Calculated properties

Compound & Symmetry & System & observed & Functional & Result \\
\hline
SrTiO3 & P21/m & - & SrTiO3 (cubic, Pm-3m): formation enthalpy = -1684 kJ/mol & DFT-r2SCAN & formation energy from the elements -3.41 eV/atom \\
orthorhombic SrCu & Pnma, No. 62 & lanthanum substituting for strontium (La_Sr) (7-fold site), 1-in-16 replacement & - & MACE-MPA-0 (machine-learned potential) & energy of substitution 0.00 eV \\